Task: estimate the PBEsol+D3 result for CSe (P213).
Answer: atomic volume 16.6 Å³/atom